We ran GGA-PBEsol on the (11-20) surface of SnGe (space group P63mc) (6.5 Å film, hydrogen-capped) and found that its valence band maximum below the vacuum level is 4.94 eV.

We ran GGA-PBEsol on a trigonal As2Ga3Sb(11-20) slab (space group P3m1, No. 156) (6.2 Å thick) and found that its valence band maximum below the vacuum level is 4.88 eV.

When a 2D form of tetradymite-type Bi2Se2Te (1 ML) is calculated with HSE06@PBE, the valence band maximum below the vacuum level is 6.20 eV.

When a (100)-oriented surface of orthorhombic tellurium trioxide (TeO3) (space group Pnma, No. 62) (13.2 Å thick) is calculated with RPBE+D3, the valence band maximum below the vacuum level is 8.82 eV.

We ran GGA-PBEsol on an orthorhombic Cd5S4Se(100) slab (space group Imm2, No. 44) (6.2 Å thick) and found that its valence band maximum below the vacuum level is 5.81 eV.

We ran GGA-PBEsol on the (100) surface of Te8Se (space group C2) (14.8 Å film) and found that its valence band maximum below the vacuum level is 4.75 eV.

We ran PBE+D3(BJ) on a 2D form of monoclinic MoS2Te2W (space group Cm, No. 8) (1 ML) (remark: doubtful) and found that its valence band maximum below the vacuum level is 5.81 eV.

When a (110)-oriented surface of cubic magnesium oxide (MgO) (space group Fm-3m, No. 225) (10.4 Å thick) is calculated with GGA-PBEsol, the valence band maximum below the vacuum level is 4.67 eV. Experiment gives MgO (Fm-3m) an ionisation energy of 9.1 eV (UPS).